Computed values

At the r²SCAN+U level, CaFe8In4V2O24 (C2) shows a net magnetization of 0.00 Bohr magnetons per atom.

At the r2SCAN meta-GGA level, GdNbSiN4 (P21/c) shows an enthalpy of formation of -1.44 eV/atom.

According to DFT (PBEsol), Co3Ni3C (P31m) has an enthalpy of formation of 0.11 eV/atom.

According to r²SCAN+U, MnTiO2 (I41/amd) has a cell volume per atom of 10.8 Å^3/atom.

According to r²SCAN+U, Ni3Mo7O20 (Cmmm) has a net magnetization of 0.07 Bohr magnetons per atom.

According to the learned potential PET-OMATPES, at its own relaxed structure and not DFT's, FeBi (P-1) has a volume after relaxation with a machine learning potential of 24.23 Å^3/atom, a formation energy ΔE_f with structures relaxed and evaluated by a machine-learned interatomic potential of 0.040 eV/atom and a ML-potential decomposition energy (negative if stable, all structures relaxed with the same potential) of 40 meV atom⁻¹.

At the spin-polarised G0W0@r²SCAN (with PBEsol+U's spin-orbit coupling added) level, NiFeCrO4 (Imma) (start: r²SCAN) shows a r2SCAN+G0W0 band gap with SOC of 2.23 eV, an energy separation between spin-up and spin-down conduction band minima from single-shot GW on r2SCAN with SOC of 1.16 eV and an energy of the lowest unoccupied d level above the conduction band minimum (G0W0 on r2SCAN, with SOC) of 0.00 eV.

At the HSE06 hybrid DFT level, Cu4Fe2O5 (C2) shows a calculated min. direct gap of 2.29 eV, a D_calc of 4.67 g/cm^3 and a signed distance to the hull of all other phases (positive above) of 75 meV atom⁻¹.

At the r²SCAN+U level, Fe2GaVO6 (P21/m) shows a calculated min. direct gap of 0.88 eV.

At the r2SCAN meta-GGA level, Mg3CoFeS5 (P1) shows a maximum local moment m_max of 3.26 μ_B, a μ_0M_s of 0.06 T and an energy gain of the FM state over the most stable alternative spin configuration of -52 meV per magnetic atom.

According to r2SCAN meta-GGA, the (001) surface of LiPt2Al (I4/mmm) has a surface energy σ of 1.74 J m⁻².

According to r2SCAN meta-GGA, Ca2PdAs (Amm2) has a D_calc of 4.51 g/cm^3, a cohesive energy of 3.76 eV/atom and a density of states at the Fermi level of 0.566 per eV per atom.

At the r²SCAN+rVV10 level, Cr2CuAs2 (P21/m) (remark: the magnetic order is undecided) shows a net magnetization of 0.30 Bohr magnetons per atom.

At the r2SCAN meta-GGA level, Ba2SrGe2 (P21/c) shows a cell volume per atom of 35.8 Å^3/atom.

At the r²SCAN+rVV10 level, BeSn2N2 (P21) shows a net magnetization of 0.00 Bohr magnetons per atom.

At the r²SCAN+rVV10 level, PtTiF7 (P1) shows a cell volume per atom of 13.1 Å^3/atom.

At the r²SCAN+U level, NiIn3O6 (P-1) (remark: the magnetic order is undecided) shows a maximum local moment m_max of 1.69 μ_B, a μ_0M_s of 0.10 T, a magnitude of the spin polarisation of the Fermi-level density of states of 96 % and an energy gain of the FM state over the most stable alternative spin configuration of 0.0 meV per magnetic atom.

At the r²SCAN+rVV10 level, Ni4OsTa3Te4 (P2/m) shows a modulus of rigidity of 31 GPa and a tensile modulus of 79 GPa.

At the r2SCAN meta-GGA level, LaMnCoSi2 (P4/nmm) shows an enthalpy of formation of -0.65 eV/atom.

At the r2SCAN meta-GGA level, Mo3N4 (Pnnm) shows a maximum local moment m_max of 0.78 μ_B, a μ_0M_s of 0.00 T, a magnitude of the spin polarisation of the Fermi-level density of states of 0.00 % and an energy gain of the FM state over the most stable alternative spin configuration of -111 meV per magnetic atom.

According to r²SCAN+U, FeMoO3 (Pnma) has a cell volume per atom of 12.2 Å^3/atom.

At the r²SCAN+U level, MnFe6(PO4)8 (P1) shows a net magnetization of 0.00 Bohr magnetons per atom.

According to r2SCAN meta-GGA, Ni2Pd4Cu3 (I4/mmm) has a calculated band gap of 0.00 eV.

According to r²SCAN+rVV10, Cu3VS3 (P63/mmc) has a D_calc of 4.82 g/cm^3, a signed distance to the hull of all other phases (positive above) of 361 meV atom⁻¹, a cohesive energy of 4.10 eV/atom and a density of states at the Fermi level of 0.41 per eV per atom.

According to r2SCAN meta-GGA, GeNb2O5 (P1) has an enthalpy of formation of -2.48 eV/atom.

At the r²SCAN+D4 level, the (01-15) surface of silver antimony selenide (R-3m) shows a surface energy σ of 0.38 J m⁻².

At the r2SCAN meta-GGA level, TiWN3 (R3m) shows an enthalpy of formation of -0.98 eV/atom.

At the r²SCAN+rVV10 level, Fe3Sb2 (P-6m2) shows an enthalpy of formation of 0.17 eV/atom.

At the r2SCAN meta-GGA level, Li2SrCr2Se5 (P-1) (remark: the magnetic order is undecided) shows a net magnetization of 0.60 Bohr magnetons per atom.

At the r2SCAN meta-GGA level, InTa3N6 (C2/m) shows a cell volume per atom of 16.2 Å^3/atom.

At the r2SCAN meta-GGA level, GaMoO2 (P21/m) shows a cell volume per atom of 11.9 Å^3/atom.

According to r²SCAN+U, LaMoO3 (Pnma) has a D_calc of 6.98 g/cm^3 and a signed distance to the hull of all other phases (positive above) of -73 meV atom⁻¹.